Calculated properties

* Ag1 Ga1 P2 Se6 in P-31c, trigonal, I-on-Se substitution: HSE (remark: further charges may be stable) transition level above valence band (+1/-1) 1.23 eV, transition level below conduction band (+1/-1) 0.13 eV
* ordered ZnTe0.5S0.5 in Cm, monoclinic, Te-site vacancy, 2a position with (x, y, z) = (0.43, 0, 0.79): r2SCAN with HSE06 band edges (remark: further charges may be stable) transition level above valence band (+2/0) 0.89 eV, transition level below conduction band (+2/0) 1.21 eV
* argyrodite (Ag8GeS6), F-on-S substitution, 4a position with (x, y, z) = (0.24, 0.73, 0.11): HSE transition level above valence band (+1/0) 1.52 eV, transition level below conduction band (+1/0) 0.01 eV
* Hf2N2S in Immm, P on S's site: HSE (remark: further charges may be stable) transition level above valence band (+1/-1) 0.85 eV, transition level below conduction band (+1/-1) 2.35 eV
* CaB4S7 in Pmn21, interstitial H: DD-RSH-CAM transition level above valence band (+1/-1) 2.06 eV, transition level below conduction band (+1/-1) 2.12 eV
* ordered AgInTe0.5Se1.5 in C2, monoclinic, N-on-Se substitution, 2b position, fractional coordinates 0, 0.76, 0.5: r2SCAN+rVV10 with HSE06 band edges transition level above valence band (0/-1) 0.05 eV, transition level below conduction band (0/-1) 0.88 eV
* B1 F1 N2 Sr2 in Pnma, orthorhombic, Sr-site vacancy, Wyck. 4c, x/a = 0.18, y/b = 0.25, z/c = 0.52: HSE transition level above valence band (-1/-2) 0.65 eV, transition level below conduction band (-1/-2) 3.09 eV
* monoclinic HfO2 in P21/c, Ba on Hf's site next to Sr on Hf's site: PBE0 (remark: the host may rearrange around Ba_Hf–Sr_Hf(0)) transition level above valence band (0/-2) 2.06 eV
* B6 Hf1 O18 Sr7 in R-3, rhombohedral, Gd-on-Sr substitution, 3a position with (x, y, z) = (0, 0, 0): r2SCAN with HSE06 band edges (remark: 4f levels left out) transition level above valence band (+1/0) 4.96 eV, transition level below conduction band (+1/0) 1.17 eV
* tritin tetraoxide (Sn3O4) in P4_2/mbc, tetragonal, O-site vacancy, at (x, y, z) = (0.33, 0.83, 0.25), Wyckoff 8g: HSE transition level above valence band (+2/+1) 0.60 eV, transition level below conduction band (+2/+1) 1.76 eV, transition level above valence band (+1/0) 0.70 eV, transition level below conduction band (+1/0) 1.66 eV, transition level above valence band (0/-1) 2.02 eV, transition level below conduction band (0/-1) 0.33 eV
* ordered Ge0.5Si0.5O2 in P3_121, trigonal, vanadium-on-Ge substitution: r2SCAN with HSE06 band edges transition level above valence band (+1/0) 3.44 eV, transition level below conduction band (+1/0) 3.06 eV, transition level above valence band (0/-1) 5.07 eV, transition level below conduction band (0/-1) 1.43 eV
* zinc telluride (ZnTe), Te-site vacancy paired with an Al-on-Zn substitution: HSE (remark: Al_Zn–v_Te can rearrange into a lower defect) transition level above valence band (+3/+1) 0.40 eV, transition level below conduction band (+3/+1) 1.83 eV